{"compound": "alpha-quartz SiO2", "space_group": "P3221", "system": "interstitial B, charge +1, C1 symmetry, local vibrational mode: the 3rd highest of 3, mainly a stretch of O-B, in a phonon gap", "method": "PBEsol at r²SCAN's lattice", "remark": "its lab check passed, but had no case like this; the structure may be metastable in r2SCAN; may lie within the host's longitudinal optical band", "harmonic wavenumber [cm-1]": 905}
{"compound": "sapphire (Al2O3)", "system": "C_Al–Ca_Al complex, charge -2, C1 symmetry, local vibrational mode: the 2nd highest of 2, mainly a stretch of O-C", "method": "PBEsol at r²SCAN's lattice", "remark": "its lab check passed, but had no case like this", "harmonic wavenumber [cm-1]": 982}
{"compound": "monoclinic InGaZnO4", "space_group": "P2/m, No. 10", "system": "Sn_In–O_i complex, Ga and Zn ordered in rows, charge +1, C1 symmetry, local vibrational mode: the only one, mainly a stretch of O-O", "method": "DFT (r2SCAN)", "remark": "its lab check passed, but had no case like this; the structure may be metastable in r2SCAN", "harmonic wavenumber [cm-1]": 999, "harmonic wavenumber (¹⁸O in place of ¹⁶O at the defect's O) [cm-1]": 973, "harmonic wavenumber (¹⁸O in place of ¹⁶O at an O 1.44 Å from the defect's O) [cm-1]": 968}
{"compound": "fully H-covered Si(111) surface (one terminal H per first-layer Si)", "system": "band of the antisymmetric deformation of CH3 bonded to Si (6 modes per cell) at the reacting site after the step Si-H* + SiMe3(NMe2) → Si-SiMe3* + HNMe2, 1.2 nm² cell", "method": "DFT-PBEsol", "remark": "the product may have lower forms", "harmonic wavenumber (intensity-weighted mean) [cm-1]": 1371}
{"compound": "bare AlN(10-10)", "system": "band of the Al-N stretch of N bonded to Al and two C (mixed with the motion of the slab's own bonds; one mode per cell) at the reacting site after the step SiMe3(NMe2) → SiMe3* + NMe2*, 0.9 nm² cell", "method": "r²SCAN+rVV10", "remark": "the product may have lower forms", "harmonic wavenumber [cm-1]": 633, "harmonic wavenumber with D in place of H [cm-1]": 594}
{"compound": "gaseous WCl2⁻", "system": "quartet, anion of: tungsten dichloride", "method": "ωB97X-D3(BJ)", "remark": "a ground state's spin is unsure", "harmonic wavenumber (mode 1 of 4 in ascending order) [cm-1]": 44, "harmonic wavenumber (mode 2 of 4 in ascending order) [cm-1]": 72, "harmonic wavenumber (mode 3 of 4 in ascending order) [cm-1]": 332, "harmonic wavenumber (mode 4 of 4 in ascending order) [cm-1]": 337}
{"compound": "monoclinic HfO2", "space_group": "P2_1/c, No. 14", "system": "Si_Hf–O_i complex, charge -2, at a 3-fold site of O, C1 symmetry, local vibrational mode: the 3rd highest of 3", "method": "DFT (r2SCAN)", "remark": "its lab check passed, but had no case like this; may lie within the host's longitudinal optical band", "harmonic wavenumber [cm-1]": 843, "harmonic wavenumber (³⁰Si in place of ²⁸Si at the defect's Si) [cm-1]": 837}
{"compound": "TiN(111), with a full layer of O in the places of the next N", "system": "band of the symmetric Ti-O stretch of O bonded to three Ti (mixed with the motion of the slab's own bonds; the 3rd highest in wavenumber of 3 such; 2 modes per cell), 0.9 nm² cell", "method": "rev-vdW-DF2", "remark": "such values missed their lab check in r2SCAN+rVV10; an idealized termination; less sure, as it couples to atoms that were held", "harmonic wavenumber (intensity-weighted mean) [cm-1]": 303}